According to DFT-PBE, a neutral oxygen vacancy (V_O) (4-fold site) in Na2FeO4 (sodium iron oxide) (Cmcm) (28-site supercell, all Δμ = 0 relative to the elemental phases) has a formation enthalpy of 1.53 eV.
At the DFT (LDA) level, a neutral B vacancy in BN (Cmc21) (under +1% of biaxial strain in the (11-20) plane, 32-atom cell, N-rich) (remark: doubtful: it includes the strain energy of another functional's geometry) shows a formation enthalpy of 5.36 eV.
At the PET-OMat-S (machine-learned potential) level, a neutral titanium vacancy (V_Ti) in tetragonal O3SrTi (I4/mcm) (40-site supercell, all Δμ = 0 relative to the elemental phases) shows a formation enthalpy of 14.39 eV.
According to DFT (LDA), a neutral indium vacancy (V_In) (site 4 of 4) in As3Ga2In4P3 (P1) (24-site supercell, all Δμ = 0 relative to the elemental phases) (remark: doubtful: it includes the strain energy of another functional's geometry) has a formation enthalpy of 4.03 eV.
At the DFT (r2SCAN) level, neutral sulfur on the molybdenum site (S_Mo) in ordered Nb0.5Ta0.5MoS4 (P-6m2) (36-site supercell, all Δμ = 0 relative to the elemental phases) (remark: doubtful: it includes the strain energy of another functional's geometry) shows a formation enthalpy of 6.08 eV.
At the PET-OMat-S (machine-learned potential) level, neutral gold on the lithium site (Au_Li) in intermetallic Li2AuCd (Fm-3m) (32-site supercell, all Δμ = 0 relative to the elemental phases) shows a formation enthalpy of 0.22 eV.
At the MACE-MPA-0 (machine-learned potential) level, a neutral O vacancy (next to 2 Zr) in HfZrO4 (P-4m2) (under -1% of biaxial strain in the (001) plane, 24-atom cell, from the pure elements) shows a formation enthalpy of 5.52 eV.
At the PBE+D3(BJ) level, a neutral molybdenum vacancy (V_Mo) (site 1 of 4) in ordered MoSe1.75Te0.25 (P3m1) (48-site supercell, all Δμ = 0 relative to the elemental phases) shows a formation enthalpy of 3.71 eV.
At the PET-OMat-S (machine-learned potential) level, a neutral carbon vacancy (V_C) in CInSSc (P3m1) (36-site supercell, all Δμ = 0 relative to the elemental phases) shows a formation enthalpy of -0.67 eV.
According to DFT-PBE, neutral hafnium on the titanium site (Hf_Ti) in ordered Hf0.5Ti0.5O2 (Pmn21) (24-site supercell, all Δμ = 0 relative to the elemental phases) (remark: doubtful) has a formation enthalpy of -1.11 eV.
According to DFT-PBE, neutral germanium on the silicon site (Ge_Si) (site 4 of 5) in ordered Si0.5Ge0.5 (Cm) (Ge-rich case, periodic cell with 30 atoms) has a formation enthalpy of 0.06 eV.
At the DFT (r2SCAN) level, a neutral zirconium vacancy (V_Zr) in Br3Cs2I3Zr (R3m) (36-site supercell, all Δμ = 0 relative to the elemental phases) shows a formation enthalpy of 9.03 eV.
At the DFT-PBEsol level, neutral iridium on the nickel site (Ir_Ni) (site 2 of 3) in Ni3IrSi4 (nickel iridium silicide) (Pm) (32-site supercell, all Δμ = 0 relative to the elemental phases) shows a formation enthalpy of -0.29 eV.
At the DFT-PBE level, the neutral niobium self-interstitial (Nb_i) in Ba2FeNbO6 (barium iron niobium oxide) (Amm2) (30-site supercell, all Δμ = 0 relative to the elemental phases) (remark: not the ground state) shows a formation enthalpy of 0.31 eV.
According to DFT-PBEsol, the neutral oxygen self-interstitial (O_i) in MnInAlO4 (manganese indium aluminum oxide) (Imma) (28-site supercell, all Δμ = 0 relative to the elemental phases) (remark: not the ground state) has a formation enthalpy of 1.29 eV.
At the DFT-PBEsol level, neutral antimony on the bismuth site (Sb_Bi) (site 3 of 3) in a sheet of Bi3SbTe6 (20-site supercell, all Δμ = 0 relative to the elemental phases) (remark: doubtful: it includes the strain energy of another functional's geometry) shows a formation enthalpy of 0.33 eV.
At the SevenNet-0+D3(BJ) (machine-learned potential) level, neutral sulfur on the selenium site (S_Se) (site 1 of 3) in ordered In0.25Ga0.75Se0.75S0.25 (P3m1) (32-site supercell, all Δμ = 0 relative to the elemental phases) shows a formation enthalpy of -0.23 eV.
At the SevenNet-l3i5+D3(BJ) (machine-learned potential) level, a neutral aluminum vacancy (V_Al) in ordered In0.5Al0.5N (P3m1) (36-site supercell, all Δμ = 0 relative to the elemental phases) shows a formation enthalpy of 8.91 eV.
At the DFT-PBEsol level, the neutral arsenic self-interstitial (As_i) in B1 AsSc (As-rich case, periodic cell with 32 atoms) shows a formation enthalpy of 4.03 eV.
According to DFT (LDA), a neutral Se vacancy (site 2 of 4) in TaMoSe4 (Cm) (36-atom cell, from the pure elements) (remark: doubtful: it includes the strain energy of another functional's geometry) has a formation enthalpy of 3.09 eV.
According to WC, a neutral oxygen vacancy (V_O) (site 5 of 5) in K2NbO6Sb (Pmm2) (40-site supercell, all Δμ = 0 relative to the elemental phases) (remark: doubtful: it includes the strain energy of another functional's geometry) has a formation enthalpy of 2.85 eV.
At the PET-OMat-S (machine-learned potential) level, a neutral Sb vacancy (site 4 of 5) in Ga3Al2Sb5 (Cm) (30-atom cell, from the pure elements) shows a formation enthalpy of 2.84 eV.
At the DFT (LDA) level, the neutral zinc self-interstitial (Zn_i) in sphalerite (SZn) (S-rich case, periodic cell with 32 atoms) shows a formation enthalpy of 5.72 eV.
According to SCAN, a neutral germanium vacancy (V_Ge) (site 7 of 8) in Ge2Si (P3m1) (Ge-rich case, periodic cell with 48 atoms) (remark: doubtful: it includes the strain energy of another functional's geometry) has a formation enthalpy of 2.66 eV.